Mg-Si codoped zincblende GaN with 8.33% and 8.33% of the cations replaced, respectively, no applied stress, one SQS realization with cell contents Ga$_{40}$Mg$_{4}$Si$_{4}$N$_{48}$
functional: HSE06 on r²SCAN+rVV10 geometries
remark: this method missed its lab check
theoretical band gap (counting any defect levels): 3.01 eV

wurtzite AlN with Si on 6.25% of the cation sites and compensating vacancies on 2.08% of the cation sites, (0001) film at +2% biaxial strain, one quasi-random Al44Si3N48 cell
functional: HSE06 on r²SCAN+rVV10 geometries
remark: this method missed its lab check
theoretical band gap (counting any defect levels): 3.90 eV

(010)-oriented 180° domain boundary in polar orthorhombic ZrO$_{2}$, space group Pca2_1, polar layers offset by ½ cell, tetragonal pattern unchanged, biaxial strain -2% in the plane normal to the polar axis
functional: HSE06 on r²SCAN+rVV10 geometries
remark: not checked against measurements
theoretical band gap (of a single domain, on the supercell's k-mesh): 5.51 eV
theoretical band gap (with the walls, on the supercell's k-mesh): 5.45 eV
valence band edge relative to a single domain's: 0.08 eV
conduction band edge relative to a single domain's: 0.02 eV

layered hexagonal (held flat) AlN with Sc on 8.33% of the cation sites, clamped to the wurtzite phase's (0001) plane at -2% biaxial strain, one quasi-random Al44Sc4N48 cell
functional: r²SCAN
remark: the same calculation in HSE06 missed its lab check
theoretical band gap (counting any defect levels): 3.13 eV

polar Pca2₁ phase of Hf$_{0.5}$Zr$_{0.5}$O$_{2}$ with 6.25 cat.% Al and compensating vacancies on 1.56% of O sites, film orientation (111), -1% biaxial strain, Hf$_{15}$Zr$_{15}$Al$_{2}$O$_{63}$ simulation cell, one quasi-random structure
functional: HSE06 on r²SCAN+rVV10 geometries
remark: not checked against measurements
theoretical band gap (counting any defect levels): 5.24 eV

polar orthorhombic (Pca21) HfO2 with La on 6.25% of the cation sites and Nb on 6.25% of the cation sites, stress-free, one quasi-random Hf28La2Nb2O64 cell, uniform polarization reversal through the tetragonal structure
functional: HSE06 on r²SCAN+rVV10 geometries
remark: the tetragonal structure is distorted
theoretical band gap (at the transition state): 4.82 eV

Sc-substituted GaN in the layered hexagonal phase, kept flat, with Sc at 33.3% cation-site occupancy, epitaxially strained to the (0001) plane of the wurtzite phase at +2% biaxial strain, single Ga$_{32}$Sc$_{16}$N$_{48}$ SQS
functional: DFT-LDA
remark: the same calculation in HSE06 missed its lab check
theoretical band gap (counting any defect levels): 1.95 eV

Ruddlesden–Popper Ba$_{3}$Sn$_{2}$O$_{7}$
functional: GGA-PBEsol
remark: this method missed its lab check
theoretical band gap: 1.96 eV

parallel bilayer of boron phosphide on MoS2 in AbA Ca stacking, bottom-up stacking notation, uppercase anions, strained into a commensurate 1×1 cell
functional: DFT-LDA
remark: not checked against measurements
theoretical band gap: 0.81 eV

2D NbOI$_{2}$ (monolayer, NbOI$_{2}$ prototype), biaxial strain of -4%, optimized from a polar starting geometry
functional: HSE06 on r²SCAN+rVV10 geometries
remark: not checked against measurements; it has no polar well
theoretical band gap: 1.31 eV

Pca2₁ ZrO$_{2}$ with 12.5% Te on the cation sites, zero stress, single Zr$_{28}$Te$_{4}$O$_{64}$ SQS, homogeneous polarization switching via the tetragonal phase
functional: HSE06 on r²SCAN+rVV10 geometries
remark: the tetragonal structure is distorted
theoretical band gap (at the transition state): 4.14 eV

Ti-doped m-ZrO$_{2}$ (P21/c), 18.8 cat% Ti, no applied stress, one SQS realization with cell contents Zr$_{26}$Ti$_{6}$O$_{64}$
functional: HSE06 on r²SCAN+rVV10 geometries
remark: not checked against measurements
theoretical band gap (counting any defect levels): 4.56 eV

Ce-doped m-ZrO$_{2}$ (P21/c), 12.5 cat% Ce, epitaxial constraint: polar phase (001), biaxial strain -2%, orientation of lowest energy for this phase, 1 SQS, Zr$_{28}$Ce$_{4}$O$_{64}$
functional: r²SCAN
remark: not checked against measurements; the monoclinic phase is strongly distorted
theoretical band gap (counting any defect levels): 2.54 eV

polar orthorhombic (Pca21) ZrO2 with Sc on 3.12% of the cation sites and F on 1.56% of the anion sites, stress-free, one quasi-random Zr31ScO63F cell, uniform polarization reversal with oxygen crossing the cation planes, through Pbcm
functional: HSE06 on r²SCAN+rVV10 geometries
theoretical band gap (at the transition state): 5.53 eV

HfO$_{2}$ in space group Pca2₁ (No. 29), no applied stress or strain
functional: DFT-LDA
theoretical band gap: 4.37 eV

multilayer MoS$_{2}$ with 4 layers in AbA/BcB/CaC/BcB registry, stacking order: bottom → top, anions: uppercase
functional: HSE06 on r²SCAN+rVV10 geometries
remark: not checked against measurements
theoretical band gap: 1.49 eV

Ba-doped tetragonal (P42/nmc) Hf$_{0.5}$Zr$_{0.5}$O$_{2}$ with Ba on 3.12% of cation sites and compensating vacancies on 1.56% of O sites, epitaxial constraint: polar phase (001), biaxial strain +3%, orientation of lowest energy for this phase, 1 SQS, Zr$_{16}$Hf$_{15}$BaO$_{63}$
functional: HSE06 on r²SCAN+rVV10 geometries
remark: not checked against measurements; the tetragonal cell is distorted, and is tetragonal only on average
theoretical band gap (counting any defect levels): 5.69 eV

perovskite SrTiO3, (001) film at +0.5% biaxial strain, space group Ima2
functional: DD-PBE0 on r²SCAN+rVV10 geometries
remark: not checked against measurements; its symmetry isn't settled
theoretical band gap: 3.49 eV

orthorhombic Pca2_1 ZrO$_{2}$ with Al and Ce on 6.25% and 3.12% of the cation sites and compensating V_O on 1.56% of the O sites, no applied stress, Zr$_{29}$Al$_{2}$CeO$_{63}$ quasirandom supercell (one configuration), homogeneous reversal via polar-spacer layer interchange
functional: HSE06 on r²SCAN+rVV10 geometries
theoretical band gap (at the transition state): 3.53 eV

strontium-doped Zn$_{0.67}$Mg$_{0.33}$O, rocksalt phase, doping level 8.33% of cation sites, no applied stress, one SQS realization with cell contents Zn$_{28}$Mg$_{16}$Sr$_{4}$O$_{48}$
functional: GGA-PBEsol
remark: the same calculation in HSE06 missed its lab check
theoretical band gap (counting any defect levels): 1.69 eV

α-PbO$_{2}$-type TiO$_{2}$ supercell (8 formula units) containing 1 Mg_Ti and 2 F_O substitutional defects, lowest-energy config. found, stress σ = 0, s.g. C2
functional: HSE06 on r²SCAN+rVV10 geometries
remark: not checked against measurements; the α-PbO2-type cell's phonons weren't tested
theoretical band gap: 4.32 eV

antipolar orthorhombic (Pbca) HfO2 with Sc on 6.25% of the cation sites and Nb on 6.25% of the cation sites, stress-free, one quasi-random Hf28Sc2Nb2O64 cell
functional: HSE06 on r²SCAN+rVV10 geometries
remark: not checked against measurements
theoretical band gap (counting any defect levels): 4.72 eV

anatase-phase TiO$_{2}$/GeO$_{2}$ superlattice with (001) interfaces, 2 + 2 cation planes per period, cell relaxed to zero stress, P21/m
functional: DD-PBE0 on r²SCAN+rVV10 geometries
remark: not checked against measurements
theoretical band gap: 3.93 eV

polar orthorhombic (Pca21) Hf0.5Zr0.5O2 with Al on 6.25% of the cation sites and Ta on 6.25% of the cation sites, stress-free, one quasi-random Hf14Zr14Al2Ta2O64 cell, uniform polarization reversal with the polar and spacer layers swapping roles
functional: HSE06 on r²SCAN+rVV10 geometries
remark: another path to the same state is lower
theoretical band gap (at the transition state): 5.62 eV